DFT results

With PBEsol, we obtain for orthorhombic Nb6Ag3Hg (No. 38) a volume of 17 Å³/atom. Calculations on tetragonal MgRu2Ge2 (No. 139) with PET-OMAD-S (machine-learned potential) yield a volume of 17 Å³/atom. With r2SCAN, we obtain for NaAgZn2In2S6 (Pm) a volume of 23 Å³/atom. Calculations on orthorhombic Mg3ZrPt2 (No. 26) with r2SCAN yield a volume of 19 Å³/atom. With HSE06, we obtain for orthorhombic Zr4Ti3SnO16 (No. 25) a volume of 12 Å³/atom. Calculations on orthorhombic ordered Mg0.25Cd0.75O (No. 65) with SevenNet-0 (machine-learned potential) yield a volume of 13 Å³/atom. With PBEsol, we obtain for monoclinic In3AlGaSbAs4 (No. 8) a volume of 27 Å³/atom. Calculations on tetragonal Ba2TaO4 (No. 139) with r2SCAN yield a volume of 16 Å³/atom.